crystal & symmetry & system & theory & result \\
\hline
Ti2CuSn & P4/mmm & Pd substituting for Cu, 1 in 8 & HSE06 & DOS within ~0.4 eV of E$_{F}$ 0.734 states/eV per atom \\
Al3 Cu2 Ru1 & P4/mmm & neutral C$_{i}$, 24-atom cell & WC & DOS within ~0.4 eV of E$_{F}$ 0.238 states/eV per atom \\
Br3 Fr1 Rb2(10$\bar{1}$0) surface & P$\bar{3}$m1 & 4.3 Å film & SG4 & valence band maximum below the vacuum level 5.0 eV \\
Ti3Ta2C4 & C2/m & (001) surface, 13.0 Å film & HSE06 & DOS within ~0.2 eV of E$_{F}$ 0.325 states/eV per atom \\
Nb2Ti3C5 & C2/m & (100) surface, 17.8 Å film & r2SCAN+SOC & surface energy γ 3.8 J/m² \\
Ag1 Cl5 Na4 & R$\bar{3}$m & - & PBEsol & θ$_{D}$^el 256.8 K \\
Ca2 O8 Ru3 & C2/m & - & r2SCAN & DOS within ~0.4 eV of E$_{F}$ 0.420 states/eV per atom; electron spin polarization in an energy window around E$_{F}$ -41.21 %; maximum local spin moment 1.305 μB \\
Pb5 Se4 Te1(001) surface & Immm & 10.9 Å film & PET-OMat-S (machine-learned potential) & surface energy γ 0.4 J/m² \\
AuCu5 & P-62m & neutral Cu vacancy (next to 2 Au and 10 Cu), 36-atom cell & r2SCAN & average outward displacement of the defect's nearest neighbors -0.020 Å; maximum host-atom displacement 0.081 Å \\
Ni3 Sc2 Si1 & P6$_{3}$/mmc & neutral V$_{Ni}$, 36-atom cell, from the pure elements & MACE-MPA-0 (machine-learned potential) & ΔE$_{f}$ 2.1 eV \\
Ag1 Cu2 Sb2 Sr1(10$\bar{1}$0) surface & P$\bar{3}$m1 & 3.8 Å film & r2SCAN & DOS within ~0.2 eV of E$_{F}$ 0.448 states/eV per atom \\
Sn5 Te6 & C2/m & Se$_{Te}$ (site 1 of 2), 1 in 18 & r2SCAN & substitutional energy -0.3 eV \\
Ge1 Mn1 Sc1 & P4/nmm & - & PBEsol+DMFT & maximum PM-phase persistent d-shell moment 2.302 μB; maximum equal-time d-shell moment 2.834 μB \\
Cd2 Ga6 In1 Sr3 Zn3 & C2 & - & PET-MAD-S 1.6 (machine-learned potential) & bulk modulus B 52 GPa \\
Sc4SnGeN & Cmcm & - & PET-MAD-S 1.6 (machine-learned potential) & Voigt–Reuss–Hill shear modulus 56.70 GPa; Hill-averaged Young's modulus 140.5 GPa; highest Γ-point phonon frequency of the simulation cell 561.9 cm-1; formation energy referenced to the I4/mmm phases of Sc$_{4}$Sn$_{2}$N and Sc$_{4}$Ge$_{2}$N 19.15 meV/atom; Poisson's ratio (Hill) 0.239; polycrystalline P-wave velocity 5.907 km/s \\
cubic monocalcium silicate perovskite & - & Pb$_{Ca}$, 12.5% Pb & r2SCAN & calculated largest energy gap near the Fermi level 4.661 eV; calculated ε(lowest unoccupied) − ε(highest occupied) 4.661 eV \\